First-principles data

threefold-coordinated Si atom with one dangling bond and three N neighbours, near the interface between Si₃N₄ and GaN(11̄00), 4.5 angstroms inside the Si₃N₄ (amorphous) from interface 1 / HSE06 (remark: one site in one model; one charge is only metastable; this method missed its lab check) / ε(+1/-1) − E_VBM, a-Si₃N₄: 2.46 eV / Ec − E(+1/-1), amorphous Si₃N₄: 1.98 eV
Ga vacancy near the interface of Si₃N₄ on the polar faces of Al₀.₂₅Ga₀.₇₅N, depth 5.8 Å into Al₀.₂₅Ga₀.₇₅N from interface 1 (metal-face Al₀.₂₅Ga₀.₇₅N(0001)/Si₃N₄ interface), bonded to 4 N / HSE06 (remark: one site in one model; this method missed its lab check) / ε(-1/-2) − E_VBM, a-Si₃N₄: 1.21 eV / Ec − E(-1/-2), amorphous Si₃N₄: 3.23 eV / Fermi level position above the Al₀.₂₅Ga₀.₇₅N VBM where the stable charge state changes between -2 and -3: 2.42 eV / Ec − E(-2/-3), Al₀.₂₅Ga₀.₇₅N: 1.30 eV / ε(-2/-3) − E_VBM, a-Si₃N₄: 1.59 eV / Ec − E(-2/-3), amorphous Si₃N₄: 2.85 eV
interstitial H near the a-Al₂O₃/a-Si₃N₄ interface, within amorphous Al₂O₃, 4.6 Å off interface 1, attached to 1 O in charge state q = +1, to 1 Al in charge state q = -1 / HISS (remark: one site in one model; a metastable level in HSE06; the H stays a proton, with its electrons on the stack's own atoms; its depth differs with its charge; the same calculation in HSE06 missed its lab check) / ε(+1/0) − E_VBM, a-Si₃N₄: 3.26 eV
N dangling bond (backed by two Si) near the interface of SiO2 on Si3N4 (model 2), 1.6 angstroms inside the Si₃N₄ (amorphous) from interface 2 / HISS (remark: one site in one model; the same calculation in HSE06 missed its lab check) / ε(0/-1) − E_VBM, a-Si₃N₄: 1.64 eV